Simulation summary

[r2SCAN] cubic PtAl (P2_13), freestanding [111]-oriented nanowire, 1.18 nm in diameter,, 64 atoms per unit cell, composition Al32Pt32: share of the bulk's bonds lost in the ideal cut (bonds of up to 3.12 Å) = 23 %, share of undercoordinated atoms in the ideal cut = 67 %
[PBEsol] Si-substituted Pbca Hf0.5Zr0.5O2 (antipolar orthorhombic), Si/(all cations) = 6.25%, in-plane cell vectors of the polar phase's (001) plane scaled by -3% biaxial strain, own orientation of lowest energy, one special quasi-random Hf15Zr15Si2O64 cell (remark: not checked against measurements): shortest edge of the pseudocubic cell = 4.867 Å, middle edge of the pseudocubic cell = 5.124 Å, longest edge of the pseudocubic cell = 5.221 Å
[HSE06 on r2SCAN geometries] extra Ca atom in organosilicate glass (SiCOH) with CH2 as a quarter of its bridges, total charge +2, sample mean over the set of cells (remark: not checked against measurements; the glass is a bond-switching model): barrier to migrate 10 Å from its lowest site = 1.52 eV
[ωB97M-V//ωB97X-D3(BJ)] dissociative attachment process e + MoO2F → F⁻ + MoO2 in the gas phase (remark: not checked against measurements): thermochemical threshold energy at 0 K = 2.52 eV
[rev-vdW-DF2 on r2SCAN+rVV10 geometries] isolated Zn atom on a suspended pristine 1H-WS2 monolayer (remark: the same calculation in r2SCAN+rVV10 missed its lab check): binding energy (at its deepest site, against the free atom, positive if bound) = 0.14 eV, energy relative to the free atom (at the transition state for passing through) = 6.61 eV
[HSE06 on r2SCAN+rVV10 geometries] polar orthorhombic HfO2 (space group Pca2₁), ε_xx = ε_yy = +3% referred to the polar phase's (111) plane, this phase's own lowest-energy orientation (remark: not checked against measurements): highest filled level relative to the polar Pca21 film's (aligned at the anions) = 0.00 eV, lowest empty level relative to the polar Pca21 film's (aligned at the anions) = 0.00 eV
[optB88-vdW on rev-vdW-DF2 geometries] clean Cu2O(111) surface, ordered monolayer of the amine C10H6F17N (R-NH2 → RNH2*, R = 1H,1H,2H,2H-perfluorodecyl) (remark: not checked against measurements; a non-stoichiometric surface may be more stable; a small difference, which magnifies errors; at one density or more, includes a rearrangement of the surface; at one density or more, the reference surface relaxed to a lower form): reaction energy per added molecule (on going from 1.61 to 2.15 per nm², negative if favourable) = -2.6 eV
[harmonic transition-state theory on RPBE//rev-vdW-DF2] the reaction Si2H6* → SiH3SiH2* + H* on Si-terminated TaSi2(10-12) (remark: an adsorbate has partly split; it probably has a faster way to split; the saddle is mainly another motion than the bond's breaking; further bonds break past the saddle): log10 of the forward rate constant in s⁻¹ (200 °C) = 12.4, log10 of the forward rate constant in s⁻¹ (300 °C) = 12.6, log10 of the forward rate constant in s⁻¹ (400 °C) = 12.8
[LAK on r2SCAN geometries] amorphous 1:3:2 indium-gallium-zinc oxide, O atom (bonded to 3 Ga; 2.75 Å from the defect) at an O vacancy holding two H (charge +2; as one H on metal and a hydroxyl; the missing O was bonded to 1 Ga and 3 Zn; nearest metals Ga at 1.7 Å, Zn at 2.1 Å, Zn at 2.2 Å, Zn at 2.7 Å and Ga at 3.0 Å) (remark: such values missed their lab check; a learned potential made the glass; includes a lasting rearrangement of the glass): quadrupole coupling C_Q of ¹⁷O = 4.90 MHz
[LAK on r2SCAN geometries] amorphous indium-gallium oxide (3:1 In:Ga), In atom (bonded to 6 O; 3.83 Å from the defect) at an O vacancy (charge 0; the missing O was bonded to 4 In; nearest metals In at 1.8 Å, In at 2.2 Å, In at 2.3 Å, In at 2.4 Å and Ga at 3.6 Å) (remark: such values missed their lab check, which had only other elements; a learned potential made the glass): quadrupole coupling C_Q of ¹¹⁵In = -110 MHz
[optB88-vdW//rev-vdW-DF2] surface-bound Si(CH3)3 on aluminum-terminated θ-CuAl2(001) (remark: the same calculation in rev-vdW-DF2 missed its lab check): formation energy (against CH4(g), SiH4(g) and H2(g)) = 0.19 eV
[scalar-relativistic r2SCAN] free pair of neutral yttrium and cesium atoms, lowest electronic state found, unrestricted calculation: net number of unpaired spins (0.9 Å apart) = 0.00, net number of unpaired spins (1 Å apart) = 2, net number of unpaired spins (1.1 Å apart) = 2, net number of unpaired spins (1.2 Å apart) = 0.00, net number of unpaired spins (1.3 Å apart) = 2, net number of unpaired spins (1.4 Å apart) = 4
[PBE0-D3(BJ) on r2SCAN+rVV10 geometries] hydrogen-free a-SiOC containing 9 at.% carbon (Si42C10O64 cell), one N2 molecule, deepest energy well in a single cell, centered 3.26 Å from the closest atom of the undisturbed matrix, with a closest contact of 3.16 Å between N and O (remark: not checked against measurements; the glass is a bond-switching model; for the intact gas, which may also react with the glass): solution energy (from the free gas, negative if bound) = -0.32 eV
[r2SCAN+rVV10] AlMe2(OiPr) adsorbed on bare α-quartz SiO2(0001), closed by siloxane bridges, coverage 0.70 per nm², intact (remark: not checked against measurements; counts from the monomer, though the vapour can be largely dimers): adsorption energy (negative if bound) = -1.07 eV
[r2SCAN] an O vacancy near the interface of monoclinic HfO2(001) on amorphous SiO2, 5.9 Å into the monoclinic HfO2 from interface 1, at a site bonded to 3 Hf (remark: one site in one model; one charge is only metastable; the same calculation in HSE06 missed its lab check): transition level above valence band of monoclinic HfO2 (-1/-2) = 4.73 eV
[HSE06] La,Y-codoped polar orthorhombic (Pca2_1) Hf0.5Zr0.5O2 with La on 3.12% and Y on 3.12% of the cation sites and compensating vacancies on 1.56% of the O sites, unstressed, disorder represented by a single Hf15Zr15LaYO63 quasirandom cell: mean static permittivity (at fixed strain) = 23.2, static permittivity along the long axis a (at fixed strain) = 20.4, static permittivity along b (at fixed strain) = 24.3, static permittivity along the polar axis c (at fixed strain) = 25.0
[r2SCAN+rVV10] tetragonal (P42/nmc) ZrO2 with In on 6.25% of the cation sites and Nb on 6.25% of the cation sites, stress-free, one quasi-random Zr28In2Nb2O64 cell: effective coordination number of In = 6.0, mean bond length of In = 2.183 Å, effective coordination number of Zr = 6.5, mean bond length of Zr = 2.148 Å, effective coordination number of Nb = 4.5, mean bond length of Nb = 1.944 Å
[r2SCAN+rVV10] Hf(NEtMe)4 adsorbed on bare NiSi(010), in the setting Pnma, whose b is the shortest axis, intact molecule, surface coverage 0.44 nm^-2 (remark: not checked against measurements; the thin slab distorts; the surface is metastable, as it has a lower form): adsorption energy (negative if bound) = -3.12 eV
[HSE06] 4H-silicon carbide, Ru substitutional on Si (Ru_Si), 4H polytype, Si(h) site, q = 0 (remark: from a small supercell, whose images affect the defect strongly): distance from Ru to C (the 3 nearest C) = 1.97 Å, stretching force constant between Ru and C (the 3 nearest C) = 11.8 eV/Å², distance from Ru to C (the 4th nearest C) = 2.00 Å, stretching force constant between Ru and C (the 4th nearest C) = 12.1 eV/Å²
[ωB97M-V/SMD//B3LYP-D4] the aqueous cleavage of the Si-N bond of SiF3-N(SiH3)2 (a cluster model of silicon nitride) by H2SO4, 3 further explicit waters, etchant at 1 mol/L, its parts already together, associative path (remark: this method missed its lab check; no saddle was found, so a constrained structure stands in for it): electronic energy of the first transition state relative to the separated reactants (Si-O forms) = -6.8 kJ/mol
[HSE06 ΔSCF on r2SCAN+rVV10 geometries] pristine hexagonal La2O3(0001), O atom (in C2H3O2; bonded to C, and to 2 La of the surface; one of 2 alike) of reacted acetic acid (split into C2H3O2 (on La) and H (on O)), adsorbate coverage of 0.83 per nm² (remark: its lab check passed, but had no case like this; the substrate's O line converged slowly; other products may be lower; a little less sure, as it converged slowly): core-level O 1s binding-energy shift (relative to the substrate's own line) = 3.22 eV
[PW6B95-D3(BJ)//ωB97X-D3(BJ)] gas-phase abstraction Pt(CH3)2(cod) + CH3 → Pt(cyclo[CH2CH2CHCHCH2CHCHCH])(CH3)2 + CH4, cod: 1,5-cyclooctadiene (remark: the same calculation in ωB97M-V missed its lab check on activation energies): activation enthalpy at 298 K (from separated reactants, doublet path) = 22.2 kJ/mol
[HSE06] anatase titanium dioxide, Ti vacancy (V_Ti), charge -1, spin 1/2, about Cs symmetry, nucleus: Ti with 6 O at 1.80 to 2.23 Å, 3.18 Å from the atom with the most spin (remark: this charge is never the stable one; the state is in doubt): net d spin on the atom (in its PAW sphere) = -0.004 electrons
[LAK on r2SCAN geometries] amorphous InGaZnO4 of low density (4.75 g/cm³), O atom (bonded to 1 In and 2 Zn; 2.32 Å from the defect) at interstitial H (charge +1; as a hydroxyl; nearest metals Zn at 2.4 Å, Ga at 2.5 Å, Zn at 2.7 Å, Zn at 3.3 Å and Zn at 3.3 Å) (remark: such values missed their lab check; a learned potential made the glass; includes a lasting rearrangement of the glass): quadrupole coupling C_Q of ¹⁷O = 4.17 MHz